Q: What does r²SCAN give for an H atom (neighbours Zn at 1.64 Å (which has 4 O), In at 2.22 Å (5 O), In at 2.25 Å (5 O); nearest O at 2.40 and 2.48 Å) at an O vacancy with one H 2.9 Å away (charge -1; as H on metal; the missing O was bonded to 2 In, 1 Ga and 1 Zn; the metals nearest to the vacant site are Ga at 1.4 Å, In at 2.0 Å, In at 2.2 Å, Zn at 2.4 Å and Ga at 3.2 Å) in amorphous multicomponent oxide with In, Ga and Zn cations in a mole ratio of 3:1:1 (remark: such values missed their lab check, which had only other elements; a learned potential made the glass; the structure isn't a minimum in HSE06; it may ionize in a larger cell; metals trap two of the electrons, and in HSE06 such forms are almost never as stable as charge +1)?
A: The nuclear quadrupole coupling constant C_Q of ²H is 0.053 MHz and the asymmetry η_Q of the quadrupole coupling tensor is 0.39.